Within r²SCAN+rVV10, a surface Ru atom (bonded to 9 Ru, and to Ta of the adsorbate; level with the adsorbate-free surface's top heavy atom) beside intact adsorbed TaF5 on bare Ru(0001) surface (surface concentration Γ = 0.99 nm⁻²) is found to have a d_min(Ru–Ru) of 2.57 Å, a longest Ru–Ru bond length of 2.78 Å and a bond length between surface Ru and adsorbate Ta of 2.69 Å.